Computed values

cubic Ar(100)/cubic CsPbCl3(100) by r2SCAN+rVV10 -> work of separation per unit area 0.14 J/m^2, shortest film–substrate distance 3.77 Å, interfacial dipole shift 0.02 eV
ε-Ni3N(10-11)/hexagonal MoSe2(0001) by r2SCAN+rVV10 -> shortest film–substrate distance 2.15 Å, interfacial dipole shift -0.04 eV
LaSe deposited on ZnO(000-1) by r2SCAN meta-GGA -> specific interfacial energy -2.20 J/m^2
a-Si0.6B0.4O0.72N0.72/Ge interface by r2SCAN meta-GGA (remark: a learned potential made the glass; this method failed its lab check) -> insulator density 2.276 g cm⁻³, ε∞ of the gate dielectric 2.760